Computed values

Within r2SCAN, Sr6CaAl4O12Te (P4/mmm) is found to have a bulk modulus of 116 GPa. Within r2SCAN, TaMo2N4 (P-3m1) is found to have a density of 9.09 g/cm³, an energy above competing phases of 535 meV/atom, a cohesive energy of 5.80 eV/atom and a states at Fermi level of 0.48 per eV per atom. Neutral V_{Te} in LiBa4BiTe3 (Pmmn) (Te-rich conditions) was studied in r²SCAN+rVV10, where its formation energy equals 4.65 eV. Within r²SCAN+rVV10, BaBiSbTe (R3m) is found to have a net magnetic moment of 0.00 μB/atom. Within HSEsol, Cu15Zn2Ga8Al7Te32 (P1) (ISPIN = 1) is found to have a volume of 26.8 Å³/atom. Within r2SCAN, Ti18Al5Sb6N9 (Cm) is found to have a volume of 15.1 Å³/atom. YFe2O5 (Cmc21) was studied in r²SCAN+U, where its net magnetic moment equals 0.00 μB/atom. VP2O6 (C2/c) was studied in r2SCAN, where its shear modulus equals 56 GPa and its Young's modulus equals 139 GPa.